Simulation summary

rhombohedral tetraaluminium tricarbide in R-3m, Rh_Al center (4-fold site), substituted fraction x = 1/28 by r²SCAN (remark: doubtful: the result may have an error that comes from the set-up or the analysis) -> average nearest-neighbor distance at the 4-coordinate dopant site 2.133 Å
Ba2CoSi2O7 in P-42_1m, Ni_Co center, substituted fraction x = 1/4 by r²SCAN (remark: doubtful: the run may have ended in a false, metastable or unconverged electronic or spin state) -> average nearest-neighbor distance at the 4-coordinate dopant site 1.960 Å
palmierite-type strontium orthovanadate, Al_V center, doped with 25% aluminum by r²SCAN (remark: doubtful: the cell's symmetry or starting geometry may have kept it from a lower structure) -> average nearest-neighbor distance at the 4-coordinate dopant site 1.739 Å
AgGaTe2 in I-42d, Lu substituting for Ag, 1 in 8 by r²SCAN -> average nearest-neighbor distance at the 4-coordinate dopant site 2.872 Å, ΔV/V (per-atom volumes) 3.036 %
ytterbium nickel borocarbide in I4/mmm, Fe_Ni center, doped with 10% iron by r²SCAN -> average nearest-neighbor distance at the 4-coordinate dopant site 2.003 Å, ΔV/V (per-atom volumes) -0.022 %
chalcopyrite cadmium tin diarsenide, Sb_Sn center, substituted fraction x = 1/8 by r²SCAN -> average nearest-neighbor distance at the 4-coordinate dopant site 2.685 Å
CuGe3As4 in Pmn2_1, Ga_As center (site 1 of 3), substituted fraction x = 1/16 by r²SCAN -> average nearest-neighbor distance at the 4-coordinate dopant site 2.429 Å, ΔV/V (per-atom volumes) 0.294 %
Ge3N4 in P31c, Re substituting for Ge (site 2 of 2), 1 in 12 by HSE06 (remark: doubtful: two programs disagree under PBEsol) -> average nearest-neighbor distance at the 4-coordinate dopant site 1.929 Å
Cs2AgNbS4 in P-1, Pb_Ag center, substituted fraction x = 1/4 by HSE06 (remark: doubtful: the result may have an error that comes from the set-up or the analysis) -> average nearest-neighbor distance at the 4-coordinate dopant site 2.999 Å
Cs4In2S5 in P-1, Tl_Cs center (4-fold site), substituted fraction x = 1/16 by HSE06 (remark: doubtful: the result may have an error that comes from the set-up or the analysis) -> average nearest-neighbor distance at the 4-coordinate dopant site 3.291 Å
BaTa2As2O11 in R-3m, Ge_As center, doped with 25% germanium by r²SCAN (remark: doubtful: the cell's symmetry or starting geometry may have kept it from a lower structure) -> average nearest-neighbor distance at the 4-coordinate dopant site 1.733 Å
AgH4WNS4 in I-4, P substituting for N, 1 in 4 by r²SCAN+D3(BJ) -> average nearest-neighbor distance at the 4-coordinate dopant site 1.395 Å, ΔV/V (per-atom volumes) 1.277 %